Simulation summary

first transition structure for hydrolytic scission of the Ge-Si bond of Ge(SiH3)(OH)2-SiH3, a molecular model of SiGe, in water, 6 further explicit waters, in pure water, direct path with no adduct; at this point: Ge-O forms, Ge-Si breaks and H transfer; ωB97M-V/SMD//B3LYP-D4; Ge–Si(leaving group) Wiberg bond index 0.16; intrinsic atomic orbital (IAO) charge on the Ge center 1.26 e; IAO charge q(Si) of the leaving atom -0.28 e; Wiberg bond index (WBI) for the incipient Ge–O bond 0.65
2nd TS for Ge-Si cleavage with HF2⁻(aq) as the etching species and the Ge(SiH3)(OH)2-SiH3 cluster standing in for SiGe, 6 further explicit waters, etchant at 1 mol/L, associative path; at this point: Ge-Si breaks; ωB97M-V/SMD//B3LYP-D4; Ge–Si(leaving group) Wiberg bond index 0.12; intrinsic atomic orbital (IAO) charge on the Ge center 1.33 e; IAO charge q(Si) of the leaving atom -0.26 e